crystal; symmetry; system; functional; result; experiment
V₆AuAl(211) slab; Pm3̄; -; r²SCAN; surface energy per unit area 2.3 J/m^2; -
Ti₂Ru; I4/mmm; -; r²SCAN; total magnetic moment per atom 0.0 Bohr magnetons per atom; -
ordered In₀.₅Al₀.₅N; P2₁; -; r²SCAN; calculated electronic band gap 2.0 eV; In0.5Al0.5N (alloy, wurtzite, P63mc): optical gap = 2.56 eV (film, sputtered on sapphire, degenerate n-type 10^20-10^21 cm-3, Burstein-Moss shifted)
Ca2FeN2; C2/m; neutral N vacancy, N-rich; r²SCAN; E_f 2.8 eV; -
Y₈Sc₂₃TcO₄₈; P2; -; r²SCAN; "crystal density 4.30 g/cm3; formation energy with respect to competing phases 55 meV per atom; cohesive energy (E_coh) 7.09 eV atom⁻¹"; -
MnB; Cmcm; -; r²SCAN; formation energy from the elements -0.5 eV atom⁻¹; MnB (orthorhombic, Pnma): formation enthalpy = -75.3 kJ/mol (298.15 K)
GdFe₃(BO₃)₄; P3₁21; -; r2SCAN+U (on a learned potential's structures, which DFT didn't relax again where its forces were small, with any size correction from that potential's own relaxations); migration energy Em for 3D diffusion of H_i 0.844 eV; -
Sc₄SeS₄; C2/m; -; r2SCAN+rVV10; mean atomic volume 20 Å^3/atom; -